Computed values

HISS + one-dimensional multiphonon theory with HSE06 coupling predicts that In at the Hf position next to Nb at the Hf position in m-HfO2 (net spin 1 μB at charge +1 and 0 μB at charge 0) (remark: the host also self-traps holes; from an extrapolated curve; near or past the s-wave limit, so it only shows fast capture; such values missed their lab check badly, and real capture can be far faster) has a hole capture cross section by direct multiphonon emission at 300 K for the defect in charge state 0 of 2.6e-14 cm².
r²SCAN+rVV10 gives non-polar orthorhombic (Pbcn) Hf0.75Zr0.25O2 with Ga on 12.5% of the cation sites and compensating vacancies on 3.12% of the O sites (stress-free, one quasi-random Hf21Zr7Ga4O62 cell) a V per cation of 35.64 Å³.
r²SCAN+rVV10 predicts that an S atom (bonded to 4 W of the surface) of reacted SF4 (split into S (on W) and 4 × F (on W)) on clean W(110) (coverage 0.88 per nm²) (remark: other products may be lower) has a minimum S–W bond distance to the substrate of 2.39 Å, a longest S–W bond length to the surface of 2.90 Å and a height along the surface normal, measured from the adsorbate-free slab's topmost heavy atom of 1.7 Å.
rev-vdW-DF2 predicts that SiF3I adsorbed on the Co/Si-terminated CoSi2(110) surface has a change in zero-point energy upon adsorption of 0.01 eV, a net charge of the adsorbed species by Bader analysis of 0.04 e, a work function shift on adsorption at 1 adsorbate per 1.21 nm² of -0.28 eV and an ω_max of the adsorbate (harmonic) of 951 cm⁻¹.
HSE06 gives an O vacancy with Mg in place of Hf beside it near the interface of amorphous HfO2 on amorphous SiO2 (1.2 Å into the amorphous HfO2 from interface 1) (remark: one site in one model; a nearby site is lower; a lower state of another sort isn't counted; a lower structure may be missing; a hybrid's energy for a metal is a doubtful reference; not checked against measurements) a passivation reaction energy (negative if exothermic) exchanging atoms with hcp Mg and hcp Hf (Fermi level at mid-gap of amorphous HfO2) of 1.90 eV.
LAK with a full core hole on r²SCAN geometries predicts that an O atom (neighbours Zn at 1.89 Å (which has 4 O), Zn at 1.91 Å (4 O), Zn at 2.01 Å (4 O), Zn at 2.03 Å (4 O)) in amorphous Ga-Zn oxide (Ga:Zn = 1:1) (defect-free, quenched sample 3, 1 eV broadening, energy scale calibrated to ZnO's measured peak) (remark: such values missed their lab check; a learned potential made the glass) has an onset energy of the oxygen K-edge NEXAFS spectrum at the 0.25 Mb level of 531.92 eV, an O K-edge absorption centroid position in the 528–548 eV window of 538.61 eV, a location of the 1st of 2 maxima in the O K-edge absorption cross-section of 534.0 eV and a photon energy of O K-edge absorption peak 2 of 2 of 536.7 eV.
ωB97M-V/SMD//B3LYP-D4 predicts that the H3O⁺-promoted hydrolysis of the Si–N bond of the Si3N4 model cluster SiF3-NHSiH3 in water (4 further explicit waters, etchant at 1 mol/L, associative path) (remark: this method missed its lab check; the change with temperature is unreliable; probably too high, as the hydronium must stay beside the bond; ωB97M-V's Si-N barriers are far below those from measured etch rates) has a largest free energy barrier at 80 °C measured from the reactants or any preceding minimum of 49.1 kJ mol⁻¹, a log10 of the per-bond transition state theory rate in s⁻¹ at 80 °C in 1 M etchant of 5.6, a largest free energy barrier at 160 °C measured from the reactants or any preceding minimum of 65.9 kJ mol⁻¹ and a log10 of the per-bond transition state theory rate in s⁻¹ at 160 °C in 1 M etchant of 5.0.
r²SCAN+rVV10 gives a C atom (in C4F5; bonded to 2 F and C; C-F 1.31 Å, C-C 1.33 Å) of reacted hexafluorobutadiene (split into C4F5 (on Si) and F (on Si)) on Si(100)-(2×1), with one F on each dimer atom (coverage 0.85 per nm²) (remark: other products may be lower) a height along the surface normal, measured from the adsorbate-free slab's topmost heavy atom of 2.0 Å.
HISS gives Ga vacancy (V_Ga) near the heterojunction of pseudomorphic Al0.25Ga0.75N with GaN(0001) (1.0 Å into the GaN from interface 1, the Ga face, (0001), of GaN against Al0.25Ga0.75N, at a site bonded to 4 N, Fermi level at the VBM of GaN, against α-Ga) (remark: one site in one model; a hybrid's energy for a metal is a doubtful reference; not checked against measurements) a defect formation energy in charge state 0 of 8.02 eV, a defect formation energy in charge state -1 of 9.75 eV, a defect formation energy in charge state -2 of 12.04 eV and a defect formation energy in charge state -3 of 14.74 eV.
transition-state theory on RPBE//r²SCAN+rVV10 gives the reaction SnCl2(g) + H* → SnHCl2* (insertion in a surface bond) at a surface Ge atom on hydrogen-covered germanium (001) 2×1 surface (2.56 nm² cell) (remark: not checked against measurements; a lower path may exist) a log10 of the number of barrier crossings per second per free site from the gas at 1 Torr, 300 °C of -11.9, a log10 of the number of barrier crossings per second per free site from the gas at 1 Torr, 400 °C of -9.9 and a log10 of the number of barrier crossings per second per free site from the gas at 1 Torr, 500 °C of -8.4.
RPBE on rescaled r²SCAN geometries predicts that one Br atom captured by the Ta monovacancy in TaN [P-6m2, #187] (remark: not checked against measurements; the small cell strains the interstitial, raising its energy) has a log10 of the vacancy concentration per host atom required to trap 50% of the Br at 100 °C of -94.0, a log10 of the vacancy concentration per host atom required to trap 50% of the Br at 400 °C of -52.3 and a log10 of the vacancy concentration per host atom required to trap 50% of the Br at 800 °C of -33.0.
r²SCAN molecular dynamics predicts that the recoil ejection of AlCl from the surface of (100) surface of aluminum, initially bare, with 6.3 chlorine atoms added per square nanometer (kick along the outward normal to the group fragment of 1 Al and 1 Cl as a whole with ligands that it shared with its neighbours, which has 7 Al-Al and 1 Cl-Al bonds to the surface and whose Al lies 5.03 Å below the highest atom, 1.27 nm² cell at 0 K, one trajectory after a recoil of 4.885 eV) has a greatest force pulling the fragment of 1 Al and 1 Cl back of 1.94 eV/Å, a rise of the fragment of 1 Al and 1 Cl at the greatest force of 1.52 Å, an angle of its flight from the normal (as the fragment of 1 Al and 1 Cl comes clear) of 33 degrees, a kinetic energy of its lateral motion (as the fragment of 1 Al and 1 Cl comes clear) of 0.12 eV, a kinetic energy of its rotation and vibration (as the fragment of 1 Al and 1 Cl comes clear) of 0.26 eV and a kinetic energy of the slab (as the fragment of 1 Al and 1 Cl comes clear) of 0.72 eV.
r2SCAN predicts that the substitutional Al-Cl pair (both on Mo sites) in Mo [Im-3m, #229] (108-site supercell, 3.23 Å apart, on lattice sites 3.15 Å apart, sharing 2 host neighbours) has a relaxation volume change ΔV_rel on pairing of 0.5 Å³, a max. displacement of a matrix atom of 0.08 Å, a QTAIM atomic charge q(Al) of 0.99 e, a minimum Al-Mo distance of 2.72 Å, an Al off-site displacement of 0.07 Å and a QTAIM atomic charge q(Cl) of -0.79 e.
r²SCAN+rVV10 gives the band of the torsion of OH bonded to Hf (mixed with the bend of OH bonded to Hf and Si; one mode per cell) at the reacting site after the step O-HfCl2(OH)* + H2O → O-HfCl(OH)2* + HCl (earlier: HfCl4 binds at O-H and loses Cl as HCl, then H2O replaces the grafted group's Cl with OH, releasing HCl) on low-cristobalite SiO2(101) (single-silanol coverage: 4.9 nm⁻²) (1.6 nm² cell) (remark: such values missed their lab check in r2SCAN+rVV10; the product may have lower forms; less sure, as it couples to atoms that were held) a harmonic normal-mode frequency of 465 cm⁻¹.
r2SCAN gives Er-substituted Pbca Hf0.5Zr0.5O2 (antipolar orthorhombic), Er/(all cations) = 6.25%, compensating O vacancy site fraction = 1.56% (clamped to the polar phase's (001) plane at 0% biaxial strain, in its own lowest orientation, one quasi-random Hf15Zr15Er2O63 cell) (remark: not checked against measurements) an energy difference from the polar Pca2_1 film, E − E_film(Pca2_1) of -7.8 meV per formula unit.
LAK on r²SCAN geometries predicts that a Zn atom (bonded to 3 O and 1 H; to 4 O without the defect; 1.73 Å from the defect) at an O vacancy holding two H (charge 0; as two H on metals; the missing O was bonded to 2 Ga and 1 Zn; nearest metals Ga at 1.7 Å, Ga at 1.9 Å, Zn at 2.0 Å, Ga at 3.0 Å and Ga at 3.2 Å) in a-GaZnO (Ga:Zn = 5:1) (remark: such values missed their lab check; a learned potential made the glass) has a C_Q(⁶⁷Zn) of 24.6 MHz.